First-principles data

[r2SCAN+rVV10] TaSnTe4 (space group P2/m): ρ = 7.277 g/cm³, mean nearest-neighbor separation = 2.821 angstrom, lattice constant a = 6.561 angstrom, unit cell dimension b = 3.816 angstrom, cell parameter along the c axis = 7.388 angstrom, conventional-cell β = 92.56 °
[DFT-PBEsol] Ru2Co (space group P63/mmc): ρ = 11.65 g/cm³, mean nearest-neighbor separation = 2.528 angstrom, lattice constant a = 2.645 angstrom, cell parameter along the c axis = 12.28 angstrom, mean distance d_avg of the 12 nearest atoms from the Co site = 2.587 angstrom
[DFT-PBEsol] D03 trimanganese silicide (remark: doubtful): ρ = 7.431 g/cm³, mean nearest-neighbor separation = 2.410 angstrom, lattice constant a = 5.566 angstrom, mean distance d_avg of the 8 nearest atoms from the Mn site = 2.410 angstrom; vs measured: density 6.72 g/cm³, a = 5.726 Å (DO3, powder, X-ray diffraction)
[DFT-PBE] ordered VS1.75Se0.25 (space group R3m): ρ = 3.885 g/cm³, mean nearest-neighbor separation = 2.336 angstrom, lattice constant a = 6.837 angstrom, cell parameter along the c axis = 16.07 angstrom, mean distance d_avg of the 6 nearest atoms from the V site = 2.388 angstrom